Calculated properties

r2SCAN+U predicts that Be₆Fe₂O₉ (Cm) has a volume of 8.4 Å³/atom.

r2SCAN meta-GGA gives MnBe₂ (P6₃/mmc) a calculated band gap of 0.00 eV.

DFT (PBE) gives Y2RuIrGa2 (Pmc21) a density of 8.79 g/cm³, an energy above competing phases of 4 meV/atom, a cohesive energy of 5.31 eV/atom and a states at Fermi level of 0.74 per eV per atom.

r2SCAN+U predicts that Na₃W₄O₁₃ (I4/mmm) has a density of 6.94 g/cm³, an energy above competing phases of 41 meV/atom and a states at Fermi level of 0.06 per eV per atom.